Simulation summary

Formula, Symmetry, System, Theory, Remark, Result
Pb4HgS3Se2, "I4/mmm, tetragonal", -, MACE-MPA-0 (machine-learned potential), without LO-TO splitting, maximum zone-center phonon frequency (no LO-TO splitting) 285 1/cm
C5H4N2S2, "P21/m, monoclinic", -, PBEsol+D3(BJ), -, average electron effective mass 1.44 mₑ
BaZn2Bi2, "P-3m1, trigonal", -, PET-OMAD-S (machine-learned potential), -, atomic volume 30.3 A^3/atom
In2Pd6B, Fm-3m, -, r2SCAN meta-GGA, -, lowest Γ-point phonon frequency excluding acoustic modes (imaginary reported as negative) 53.29 1/cm
Li2MoSe4, "Fd-3m, cubic", -, DFT (PBEsol), -, density ρ 4.495 g/cm³; average nearest-neighbor distance 2.427 Å; unit-cell parameter a 10.80 Å; mean first-shell distance at the Se site 2.312 Å
La2Al2Pb3Ge, "P3m1, trigonal", uniaxial strain ∥ [11-20]: +0.8%, DFT (PBEsol), -, average transverse strain -0.321 %
Ac2HfN2Te2, "I4/mmm, tetragonal", -, HSE06 hybrid DFT, -, calculated VBM–CBM gap 1.51 eV
MoAlGe, "I4mm, tetragonal", -, SCAN, -, formation enthalpy -0.24 eV per atom